Relaxed structures from a DFT study of Se on As's site at the Ga core of the 90° Shockley partial in GaAs (F-43m)

They can include metastable forms and reference structures, such as a clean host or a free molecule. Learned potentials proposed many of the starting structures, and made any amorphous part.

The defect in the dipole's cell (As287Ga288Se, charge +1), relaxed in r2SCAN:
576
Lattice="19.6274 -19.6999 0.0151 21.968 19.6999 -0.0305 0 0 16.0337" pbc="T T T"
Ga 22.719 -15.997 0.01
As 15.678 -13.528 0.011
As 22.623 -13.541 0.006
Ga 18.001 -12.708 0.011
As 10.979 -10.246 0.022
As 17.97 -10.248 0.008
Ga 20.291 -9.435 0.005
As 20.327 -6.977 0.006
As 27.201 -6.994 -0.001
Ga 22.645 -6.155 0.002
Ga 29.503 -6.204 0.018
Ga 8.581 -6.122 0.026
As 8.501 -3.664 0.015
As 15.848 -3.683 0.004
As 22.769 -3.695 0.001
As 29.561 -3.746 0.012
Ga 3.782 -2.862 0.031
Ga 18.208 -2.864 0.002
Ga 25.088 -2.865 -0.007
As 18.545 -0.421 0.001
Ga 1.097 0.419 0.021
As 35.442 2.83 0.004
As 21.148 2.872 -0.004
As 14.366 3.005 -0.009
Ga 23.477 3.707 -0.006
Ga 37.754 3.714 -0.012
Ga 16.649 3.754 -0.001
As 30.601 6.107 0.031
As 16.712 6.187 0.005
As 23.582 6.162 -0.002
Ga 19.006 6.991 -0.002
Ga 25.911 6.973 0.003
Ga 32.936 6.961 -0.001
As 12.131 9.409 -0.014
As 19.02 9.437 0.003
As 25.942 9.435 0
Ga 14.427 10.204 0.026
Ga 21.315 10.263 -0.005
Ga 28.266 10.254 0.014
As 21.271 12.718 -0.008
As 28.237 12.72 0
Ga 16.682 13.463 -0.009
Ga 23.571 13.542 -0.008
As 23.454 15.997 -0.018
Ga 18.84 16.801 -0.019
As 3.441 -0.413 0.08
Ga 7.907 0.402 0.065
Ga 30.586 3.62 0.086
As 14.4 12.642 0.068
Ga 31.869 -3.017 0.215
Ga 13.897 0.625 0.271
As 32.427 -0.626 0.725
Ga 11.655 0.618 1.309
As 34.72 -0.615 1.741
Ga 12.175 -6.047 1.943
As 12.24 -3.564 1.851
As 28.792 -0.476 1.948
Ga 24.333 0.426 1.932
As 10.974 2.934 1.896
Ga 8.703 7.008 1.944
As 16.979 -16.813 2.012
Ga 19.284 -15.983 2.016
As 19.169 -13.531 2.012
As 26.046 -13.509 1.987
Ga 14.47 -12.741 2.016
Ga 21.476 -12.716 2.009
As 14.465 -10.258 2.01
As 21.44 -10.262 2.006
As 28.305 -10.261 1.987
Ga 30.614 -9.511 2
Ga 9.812 -9.388 2.031
Ga 16.802 -9.432 2.014
Ga 23.742 -9.437 2.006
As 30.603 -7.084 2.007
As 16.842 -6.963 2.019
As 23.77 -6.985 2.004
As 9.825 -6.893 2.019
Ga 19.182 -6.153 2.011
Ga 26.075 -6.178 2
As 5.014 -3.671 2.029
As 19.314 -3.693 2.018
As 26.168 -3.721 1.997
Ga 35.101 -3.035 2.008
Ga 21.651 -2.858 2.002
Ga 28.471 -2.934 2.013
Ga 14.691 -2.8 1.978
As 21.98 -0.411 1.984
Ga 17.512 0.415 2.03
Ga 39.265 0.434 1.972
As 4.235 2.873 1.999
As 17.722 2.871 2.003
As 24.641 2.873 1.987
Ga 34.152 3.577 2.008
Ga 20.025 3.7 2.003
Ga 27.011 3.67 1.998
Ga 6.49 3.752 1.961
Ga 13.216 3.824 1.968
As 27.088 6.139 2.001
As 34.099 6.08 1.995
As 13.272 6.24 2.001
As 20.129 6.154 2.002
Ga 29.434 6.943 2.042
Ga 15.576 6.985 2.01
Ga 22.436 6.987 2.002
As 15.579 9.42 2.025
As 22.468 9.445 2.001
As 29.46 9.432 2.016
Ga 17.868 10.24 2.008
Ga 24.781 10.27 2.003
As 17.826 12.687 2.007
As 24.752 12.731 1.997
Ga 20.108 13.524 1.997
Ga 27.067 13.569 2.007
As 19.994 15.977 1.985
Ga 22.27 16.819 1.985
As 21.951 19.275 1.986
Ga 32.887 -6.304 2.115
Ga 7.33 -2.785 2.07
As 15.22 -0.394 2.058
Ga 4.64 0.428 2.068
As 31.708 2.774 2.138
As 32.851 -3.873 2.239
As 7.024 -0.336 2.205
Ga 31.034 0.398 2.455
As 11.763 -0.358 3.634
Ga 11.19 -2.742 3.912
As 38.069 -0.427 3.914
Ga 27.648 0.405 3.902
Ga 35.686 0.419 3.879
Ga 9.858 3.804 3.924
As 9.847 6.233 3.94
As 20.436 -16.822 4.018
Ga 22.728 -15.994 4.021
As 15.674 -13.539 4.015
As 22.618 -13.545 4.014
Ga 17.999 -12.717 4.014
Ga 24.91 -12.725 4.007
As 10.979 -10.257 4.027
As 17.971 -10.258 4.012
As 24.865 -10.28 4.007
Ga 27.16 -9.482 3.997
Ga 13.303 -9.384 4.005
Ga 20.292 -9.443 4.01
As 20.329 -6.986 4.009
As 27.158 -7.049 4.005
As 13.322 -6.893 3.982
Ga 29.466 -6.337 4.011
Ga 22.643 -6.157 4.006
Ga 15.682 -6.106 4.019
Ga 8.665 -5.998 4.028
As 29.459 -3.921 4.001
As 36.23 -3.768 4.032
As 22.766 -3.702 4.002
As 15.781 -3.64 4.027
As 8.695 -3.491 4.033
Ga 3.773 -2.874 4.02
Ga 25.079 -2.878 3.997
Ga 18.168 -2.846 4.016
As 3.437 -0.421 4.019
As 25.351 -0.424 3.972
Ga 1.119 0.424 3.996
Ga 14.063 0.402 4.044
Ga 20.882 0.422 4.021
As 28.15 2.829 4.025
As 14.29 2.873 3.954
As 21.16 2.872 4.002
As 35.412 2.862 3.996
As 7.575 2.997 3.989
Ga 16.586 3.686 4
Ga 23.491 3.703 3.995
Ga 37.751 3.703 3.978
As 16.683 6.139 4.011
As 23.597 6.165 4
Ga 32.938 6.948 4.008
Ga 12.137 7.017 4.002
Ga 18.982 6.961 4.005
Ga 25.925 6.987 4.002
As 12.127 9.443 4.009
As 19.008 9.413 4.007
As 25.966 9.458 4.001
Ga 14.436 10.193 4.037
Ga 21.304 10.25 4.005
Ga 28.295 10.301 4.01
As 21.265 12.706 4
As 28.301 12.786 4
Ga 16.683 13.481 4.019
Ga 23.563 13.533 3.997
As 23.447 15.987 3.988
Ga 18.841 16.821 3.981
As 18.533 -0.405 4.073
Ga 30.569 3.612 4.133
As 30.595 6.099 4.073
As 14.418 12.622 4.079
Ga 31.667 -3.045 4.243
Ga 8.07 0.61 4.289
As 31.153 -0.64 4.771
Ga 10.311 0.607 5.318
As 28.851 -0.624 5.762
As 34.773 -0.478 5.927
Ga 39.243 0.423 5.928
As 10.944 2.925 5.904
As 16.956 -16.822 6.016
Ga 19.269 -15.995 6.02
As 19.159 -13.54 6.022
As 26.044 -13.507 6.025
Ga 14.507 -12.699 6.019
Ga 21.469 -12.725 6.02
As 21.431 -10.27 6.018
As 28.308 -10.263 6.001
As 14.484 -10.23 6.005
Ga 30.608 -9.486 6.029
Ga 9.813 -9.392 6.03
Ga 16.817 -9.422 6.014
Ga 23.734 -9.448 6.01
As 30.601 -7.056 6.038
As 16.856 -6.963 6.008
As 23.756 -6.998 6.012
As 9.825 -6.898 6.028
Ga 19.192 -6.152 6.012
Ga 26.06 -6.207 6.01
Ga 12.172 -6.049 6.007
As 26.129 -3.761 6.01
As 4.991 -3.7 6.015
As 19.326 -3.698 6.004
As 12.229 -3.561 6.004
Ga 28.426 -3.029 5.986
Ga 21.661 -2.864 6.007
Ga 35.073 -2.943 6.018
Ga 7.292 -2.804 6.015
As 21.995 -0.418 6.016
Ga 24.312 0.438 5.997
As 4.232 2.878 6.014
As 17.703 2.868 6.009
As 24.624 2.883 6.008
Ga 13.236 3.716 5.967
Ga 20.02 3.689 6.003
Ga 26.978 3.698 6.001
Ga 34.232 3.694 6.038
Ga 6.497 3.754 6.018
As 20.125 6.147 6.008
As 13.258 6.163 5.989
As 27.077 6.16 6.013
As 34.152 6.158 6.012
Ga 8.708 7 5.962
Ga 15.556 6.959 6.016
Ga 22.435 6.975 6.004
Ga 29.419 6.972 6.048
As 15.572 9.4 6.038
As 22.466 9.434 6.006
As 29.454 9.45 6.021
Ga 17.865 10.22 6.011
Ga 24.778 10.256 6.004
As 17.833 12.666 6.01
As 24.743 12.715 5.998
Ga 20.109 13.53 6.001
Ga 27.055 13.546 5.993
As 19.996 15.988 5.989
Ga 22.276 16.828 5.988
As 21.969 19.287 5.965
Ga 32.895 -6.292 6.092
Ga 14.647 -2.774 6.053
As 6.746 -0.398 6.095
Ga 4.464 0.418 6.055
Ga 17.34 0.424 6.068
As 32.863 -3.858 6.173
As 14.945 -0.328 6.191
As 31.907 2.826 6.152
Ga 32.548 0.443 6.461
As 10.199 -0.376 7.631
Ga 10.809 -2.752 7.897
As 25.511 -0.423 7.938
Ga 27.902 0.417 7.897
Ga 35.925 0.393 7.882
Ga 9.875 3.772 7.923
As 20.428 -16.824 8.027
Ga 22.72 -15.997 8.027
As 15.678 -13.528 8.026
As 22.623 -13.541 8.024
Ga 18.001 -12.708 8.028
Ga 24.906 -12.684 8.017
As 10.979 -10.246 8.038
As 17.97 -10.248 8.024
As 24.878 -10.241 8.016
Ga 13.315 -9.415 8.014
Ga 20.291 -9.435 8.022
Ga 27.182 -9.442 8.005
As 20.327 -6.977 8.021
As 27.201 -6.994 8.016
As 13.355 -6.941 7.988
Ga 22.645 -6.155 8.018
Ga 29.503 -6.204 8.035
Ga 8.583 -6.121 8.027
Ga 15.71 -6.14 8.016
As 36.221 -3.795 8.004
As 8.504 -3.663 8.041
As 15.852 -3.684 7.998
As 22.769 -3.695 8.016
As 29.561 -3.746 8.029
Ga 3.788 -2.861 8.019
Ga 18.211 -2.864 8.012
Ga 25.088 -2.865 8.009
As 18.546 -0.421 8.014
As 38.22 -0.435 7.965
Ga 1.097 0.418 8.039
Ga 20.866 0.424 7.999
As 35.442 2.83 8.02
As 7.631 2.878 8
As 21.148 2.872 8.011
As 28.187 2.857 7.982
As 14.369 3.008 8.003
Ga 23.477 3.708 8.009
Ga 37.754 3.714 8.004
Ga 16.652 3.756 8.014
As 30.601 6.107 8.047
As 9.841 6.204 7.96
As 16.713 6.189 8.021
As 23.583 6.162 8.014
Ga 12.139 6.979 7.99
Ga 19.006 6.992 8.014
Ga 25.911 6.974 8.018
Ga 32.936 6.961 8.017
As 12.132 9.409 8.003
As 19.021 9.438 8.019
As 25.943 9.435 8.014
Ga 14.427 10.204 8.041
Ga 21.316 10.264 8.01
Ga 28.267 10.255 8.025
As 21.272 12.719 8.006
As 28.238 12.722 8.006
Ga 16.682 13.464 8.007
Ga 23.572 13.543 8.001
As 23.458 15.998 7.994
Ga 18.84 16.801 7.996
As 3.442 -0.414 8.095
Ga 7.908 0.402 8.072
Ga 30.586 3.62 8.102
As 14.4 12.643 8.085
Ga 31.869 -3.017 8.232
Ga 13.914 0.626 8.272
As 32.427 -0.627 8.741
Ga 11.667 0.63 9.284
As 12.281 -3.576 9.821
As 34.72 -0.616 9.758
Ga 24.334 0.426 9.948
As 10.978 2.935 9.908
As 16.978 -16.813 10.028
Ga 19.283 -15.983 10.032
As 19.169 -13.532 10.029
As 26.046 -13.511 10.006
Ga 14.471 -12.743 10.033
Ga 21.476 -12.716 10.026
As 14.468 -10.26 10.025
As 21.44 -10.262 10.023
As 28.305 -10.263 10.005
Ga 30.614 -9.512 10.017
Ga 9.813 -9.395 10.048
Ga 16.805 -9.433 10.031
Ga 23.742 -9.437 10.023
As 30.603 -7.084 10.024
As 16.846 -6.964 10.034
As 23.77 -6.985 10.021
As 9.829 -6.889 10.024
Ga 19.185 -6.152 10.027
Ga 26.075 -6.178 10.017
Ga 12.192 -6.06 9.966
As 4.983 -3.684 10.044
As 19.316 -3.692 10.031
As 26.168 -3.721 10.014
Ga 35.101 -3.036 10.025
Ga 21.653 -2.858 10.017
Ga 28.47 -2.935 10.03
Ga 7.27 -2.781 10.024
Ga 14.737 -2.797 9.983
As 28.792 -0.476 9.965
As 21.981 -0.41 10
Ga 17.521 0.42 10.046
Ga 39.264 0.434 9.988
As 4.237 2.87 10.016
As 17.726 2.875 10.019
As 24.641 2.873 10.003
Ga 34.153 3.576 10.025
Ga 20.029 3.701 10.019
Ga 27.012 3.669 10.014
Ga 6.492 3.75 9.977
Ga 13.22 3.828 9.979
As 27.088 6.139 10.017
As 34.1 6.078 10.012
As 13.273 6.243 10.016
As 20.13 6.156 10.019
Ga 8.704 7.007 9.96
Ga 15.578 6.987 10.025
Ga 22.437 6.986 10.018
As 15.58 9.421 10.041
As 22.467 9.444 10.017
As 29.459 9.43 10.03
Ga 17.868 10.241 10.024
Ga 24.779 10.265 10.016
As 17.826 12.688 10.023
As 24.745 12.727 10.011
Ga 20.109 13.524 10.012
Ga 27.059 13.556 10.005
As 19.994 15.977 10
Ga 22.27 16.819 9.995
As 21.95 19.275 10.002
Ga 32.887 -6.305 10.131
As 15.228 -0.386 10.072
Ga 4.639 0.423 10.084
Ga 29.435 6.94 10.057
As 7.036 -0.337 10.226
As 31.708 2.773 10.154
As 32.851 -3.873 10.256
Ga 31.034 0.397 10.472
As 11.787 -0.289 11.643
Ga 11.532 -2.67 11.925
As 38.069 -0.428 11.931
Ga 27.648 0.404 11.919
Ga 35.686 0.417 11.896
Ga 9.861 3.799 11.94
As 20.436 -16.822 12.035
Ga 22.728 -15.996 12.038
As 15.675 -13.54 12.032
As 22.618 -13.547 12.031
Ga 17.999 -12.718 12.031
Ga 24.909 -12.726 12.024
As 10.981 -10.259 12.044
As 17.973 -10.259 12.029
As 24.865 -10.28 12.024
Ga 27.16 -9.483 12.014
Ga 13.308 -9.394 12.022
Ga 20.293 -9.442 12.027
As 20.331 -6.985 12.026
As 27.158 -7.049 12.021
As 13.336 -6.901 11.999
Ga 29.466 -6.338 12.028
Ga 22.644 -6.156 12.023
Ga 8.635 -6.111 12.045
Ga 15.696 -6.107 12.037
As 29.459 -3.922 12.017
As 36.23 -3.768 12.048
As 22.765 -3.701 12.019
As 15.795 -3.64 12.046
Ga 3.753 -2.871 12.035
Ga 25.079 -2.878 12.014
Ga 18.18 -2.844 12.033
As 3.434 -0.42 12.035
As 25.351 -0.424 11.989
Ga 1.114 0.424 12.012
Ga 20.885 0.423 12.038
As 28.151 2.828 12.041
As 14.301 2.895 11.972
As 21.161 2.873 12.019
As 35.413 2.861 12.013
As 7.577 2.99 12.005
Ga 16.598 3.696 12.018
Ga 23.492 3.702 12.012
Ga 37.751 3.702 11.995
As 16.686 6.147 12.028
As 9.847 6.229 11.957
As 23.595 6.163 12.017
Ga 32.939 6.943 12.025
Ga 12.138 7.016 12.018
Ga 18.985 6.964 12.022
Ga 25.924 6.981 12.018
As 12.127 9.442 12.025
As 19.009 9.415 12.023
As 25.959 9.452 12.018
Ga 21.304 10.25 12.022
Ga 28.29 10.278 12.027
As 21.262 12.705 12.017
As 28.265 12.768 12.016
Ga 16.683 13.481 12.036
Ga 23.56 13.53 12.014
As 23.435 15.984 12.004
Ga 18.842 16.82 11.997
Se 8.628 -3.534 12.057
As 18.536 -0.402 12.091
Ga 14.1 0.434 12.063
Ga 30.569 3.61 12.15
As 30.596 6.098 12.09
Ga 14.436 10.193 12.054
As 14.418 12.622 12.095
Ga 31.667 -3.046 12.26
Ga 8.09 0.607 12.307
As 31.153 -0.64 12.788
Ga 10.317 0.604 13.366
As 28.851 -0.624 13.779
As 34.773 -0.479 13.944
Ga 39.241 0.422 13.945
As 10.947 2.927 13.923
As 16.956 -16.822 14.033
Ga 19.268 -15.995 14.037
As 19.159 -13.54 14.038
As 26.045 -13.509 14.041
Ga 14.508 -12.701 14.036
Ga 21.469 -12.725 14.036
As 21.431 -10.27 14.034
As 28.308 -10.265 14.017
As 14.486 -10.232 14.024
Ga 30.608 -9.487 14.046
Ga 9.813 -9.4 14.046
Ga 16.82 -9.424 14.031
Ga 23.734 -9.448 14.026
As 16.86 -6.963 14.027
As 23.756 -6.998 14.029
Ga 19.195 -6.152 14.03
Ga 26.06 -6.207 14.027
Ga 12.187 -6.063 14.017
As 26.128 -3.761 14.027
As 4.946 -3.718 14.036
As 19.326 -3.697 14.026
Ga 28.426 -3.029 14.002
Ga 21.662 -2.864 14.026
Ga 35.074 -2.944 14.035
As 21.995 -0.417 14.034
Ga 24.313 0.437 14.014
As 4.233 2.875 14.03
As 17.704 2.87 14.028
As 24.624 2.882 14.025
Ga 13.239 3.719 13.989
Ga 20.022 3.689 14.021
Ga 26.979 3.697 14.019
Ga 6.498 3.752 14.034
As 20.125 6.148 14.026
As 13.258 6.165 14.007
As 27.077 6.159 14.031
As 34.153 6.156 14.028
Ga 8.709 6.997 13.978
Ga 15.557 6.96 14.034
Ga 22.435 6.974 14.021
As 22.463 9.432 14.024
As 29.453 9.448 14.041
Ga 17.865 10.22 14.029
Ga 24.776 10.25 14.024
As 17.833 12.666 14.027
As 24.734 12.709 14.018
Ga 20.108 13.529 14.02
Ga 27.045 13.53 14.029
As 19.995 15.987 14.007
Ga 22.273 16.829 14.009
As 21.967 19.287 13.983
As 30.601 -7.057 14.055
As 9.828 -6.895 14.056
Ga 32.895 -6.293 14.109
As 12.26 -3.57 14.063
Ga 7.211 -2.806 14.107
Ga 14.687 -2.767 14.081
As 6.751 -0.396 14.108
Ga 4.46 0.414 14.072
Ga 17.344 0.427 14.088
Ga 34.232 3.692 14.055
Ga 29.42 6.968 14.066
As 15.572 9.401 14.055
As 32.864 -3.859 14.19
As 14.947 -0.319 14.215
As 31.907 2.825 14.169
Ga 32.548 0.443 14.478
As 10.201 -0.378 15.666
Ga 10.808 -2.754 15.943
Ga 27.902 0.417 15.914
Ga 35.925 0.393 15.899
Ga 9.875 3.771 15.944
As 20.428 -16.824 16.044
Ga 24.906 -12.684 16.032
As 24.878 -10.241 16.032
Ga 13.315 -9.415 16.031
Ga 27.182 -9.442 16.021
As 13.355 -6.94 16.009
Ga 15.709 -6.139 16.033
As 36.221 -3.795 16.022
As 25.511 -0.423 15.955
As 38.22 -0.435 15.983
Ga 20.865 0.423 16.017
As 7.63 2.878 16.015
As 28.187 2.857 16
As 9.841 6.203 15.978
Ga 12.139 6.979 16.009
